Computed values

At the r2SCAN+rVV10 level, La8As4PSe3 [R-3m] shows a mean Bader charge on lanthanum atoms of 1.64 e, a mean Bader charge on arsenic atoms of -1.75 e, a mean Bader charge on phosphorus atoms of -1.81 e and a mean Bader charge on selenium atoms of -1.42 e.